DFT results

Task: estimate the ωB97M-V//ωB97X-D3(BJ) result for gaseous MoO2Cl(NH2) (name: amidochlorodioxomolybdenum) (remark: a structure keeps a stray imaginary mode).
Answer: change in the anion's energy on relaxing from the neutral's geometry -0.97 eV

Q: What does ωB97M-V//ωB97X-D3(BJ) give for gaseous GaMe(hfac) (name: (hexafluoroacetylacetonato)(methyl)gallium) (remark: a ground state's spin is unsure)?
A: The change in the anion's energy on relaxing from the neutral's geometry is -0.81 eV.

Q: What does ωB97M-V//ωB97X-D3(BJ) give for gaseous Sn(O2CH) (name: (formato)tin) (remark: spin-contaminated)?
A: The change in the anion's energy on relaxing from the neutral's geometry (the anion is rearranged) is -0.43 eV.

Q: What does ωB97M-V//ωB97X-D3(BJ) give for gaseous CrOBr3 (name: tribromooxochromium)?
A: The change in the anion's energy on relaxing from the neutral's geometry is -0.43 eV.